Simulation summary

When K2NpO2Cl4 [C2/m] is calculated with r²SCAN+rVV10, the conduction-band effective mass is 6.40 m0.
When SrNiReO6 [C2] is calculated with r²SCAN+U, the conduction-band effective mass is 4.70 m0.